## monoclinic NaCuH2O2 (C2)
WC results
remark: doubtful: it includes the strain energy of another functional's geometry
formation energy: -0.87 eV per atom

## monoclinic AuScCl4 (C2/m)
LDA results
remark: doubtful
electron effective mass m*: 1.13 m_e